With PBEsol, we obtain for double perovskite Ba2CdWO6 (Fm-3m, no. 225) a calculated band gap E_g of 3.04 eV.
With optB88-vdW, we obtain for C6H18BGaO (P21/c, no. 14) (1 GPa) a calculated band gap E_g of 5.72 eV.
With r2SCAN, we obtain for Sr2OSe (P4/nmm) a calculated band gap E_g of 2.89 eV.
With HSE06, we obtain for a two-dimensional structure of Ge2Bi2Se5 a calculated band gap E_g of 1.07 eV.